Task: estimate the HISS result for a vacancy on the C site near the interface of SiO2 on the polar faces of 4H-polytype SiC, model 3 (6.4 Å into the 4H-SiC from interface 1, the Si face, (0001), of 4H-SiC against SiO2, at a site bonded to 4 Si) (remark: one site in one model; the same calculation in HSE06 missed its lab check).
Answer: spacing of the (q/q−1) and (q+1/q) charge transition levels, U_eff = ε(q/q−1) − ε(q+1/q), at q = +1 0.11 eV, spacing of the (q/q−1) and (q+1/q) charge transition levels, U_eff = ε(q/q−1) − ε(q+1/q), at q = 0 1.14 eV and spacing of the (q/q−1) and (q+1/q) charge transition levels, U_eff = ε(q/q−1) − ε(q+1/q), at q = -1 0.19 eV